Computed values

An O vacancy with one H 3.4 Å away (charge 0; as H on metal; the missing O was bonded to 2 In and 2 Ga; the metals nearest to the vacant site are Ga at 1.9 Å, In at 2.0 Å, Zn at 2.2 Å, Ga at 2.9 Å and Zn at 3.7 Å) in amorphous In-Ga-Zn oxide (In:Ga:Zn = 3:2:1) was studied in r2SCAN meta-GGA (remark: not checked against measurements; a learned potential made the glass; this form is never the stable one in HSE06), where its In, Ga and H hyperfine-induced ESR width (SD of the full spectrum about its centre) equals 67.8 mT, its standard deviation of the full EPR spectrum due to In, Ga and H hyperfine splittings excluding the largest-contributing nucleus equals 38.7 mT and its spin participation ratio (as a fraction of a cell of about 170 atoms) equals 0.041. Within LAK on r2SCAN geometries, an O vacancy with one H 3.8 Å away (charge 0; as H on metal; the missing O was bonded to 1 In and 2 Ga; the metals nearest to the vacant site are In at 1.5 Å, Ga at 1.8 Å, Zn at 2.3 Å, Ga at 2.8 Å and Zn at 3.7 Å) in amorphous In-Ga-Zn-O (In:Ga:Zn = 1:2:1) (remark: not checked against measurements; a learned potential made the glass; this form is never the stable one in HSE06) is found to have an In, Ga and H hyperfine-induced ESR width (SD of the full spectrum about its centre) of 310.5 mT, a standard deviation of the full EPR spectrum due to In, Ga and H hyperfine splittings excluding the largest-contributing nucleus of 18.8 mT and a spin participation ratio (as a fraction of a cell of about 170 atoms) of 0.048. Within HSE06 on r2SCAN geometries, an O vacancy holding one H (charge 0; as H on metal; the missing O was bonded to 3 Ga; nearest metals Ga at 2.0 Å, Ga at 2.0 Å, Ga at 2.1 Å, Ga at 3.2 Å and Ga at 3.4 Å) in amorphous ternary oxide containing gallium and zinc in a mole ratio of 5 to 1 (remark: not checked against measurements; a learned potential made the glass; it may ionize in a larger cell; this form is never the stable one in HSE06) is found to have an In, Ga and H hyperfine-induced ESR width (SD of the full spectrum about its centre) of 176.9 mT, a standard deviation of the full EPR spectrum due to In, Ga and H hyperfine splittings excluding the largest-contributing nucleus of 14.2 mT and a spin participation ratio (as a fraction of a cell of about 170 atoms) of 0.020. Within LAK on r2SCAN geometries, an O vacancy holding one H (charge 0; as H on metal; the missing O was bonded to 2 Ga and 2 Zn; nearest metals Zn at 2.0 Å, Zn at 2.1 Å, Ga at 2.1 Å, Ga at 2.3 Å and Zn at 3.1 Å) in amorphous In-Ga-Zn-O (In:Ga:Zn = 1:3:6) (remark: not checked against measurements; a learned potential made the glass; this form is never the stable one in HSE06) is found to have an In, Ga and H hyperfine-induced ESR width (SD of the full spectrum about its centre) of 56.0 mT, a standard deviation of the full EPR spectrum due to In, Ga and H hyperfine splittings excluding the largest-contributing nucleus of 10.3 mT and a spin participation ratio (as a fraction of a cell of about 150 atoms) of 0.050. Within r2SCAN meta-GGA, an O vacancy with one H 4.1 Å away (charge 0; as H on metal; the missing O was bonded to 2 In and 1 Zn; the metals nearest to the vacant site are In at 1.8 Å, In at 1.9 Å, Zn at 2.2 Å, Zn at 2.5 Å and In at 3.5 Å) in low-density non-crystalline InGaZnO4 (mass density 5.24 g/cm³) (remark: not checked against measurements; a learned potential made the glass; this form is never the stable one in HSE06) is found to have an In, Ga and H hyperfine-induced ESR width (SD of the full spectrum about its centre) of 284.3 mT, a standard deviation of the full EPR spectrum due to In, Ga and H hyperfine splittings excluding the largest-contributing nucleus of 65.1 mT and a spin participation ratio (as a fraction of a cell of about 170 atoms) of 0.055. An O vacancy with one H 2.5 Å away (charge 0; as H on metal; the missing O was bonded to 3 Ga; the metals nearest to the vacant site are Ga at 1.8 Å, Ga at 1.8 Å, Ga at 2.5 Å, Ga at 3.1 Å and Ga at 3.4 Å) in amorphous form of Ga2O3 was studied in r2SCAN meta-GGA (remark: not checked against measurements; a learned potential made the glass; this form is never the stable one in HSE06), where its In, Ga and H hyperfine-induced ESR width (SD of the full spectrum about its centre) equals 109.0 mT, its standard deviation of the full EPR spectrum due to In, Ga and H hyperfine splittings excluding the largest-contributing nucleus equals 16.0 mT and its spin participation ratio (as a fraction of a cell of about 180 atoms) equals 0.032.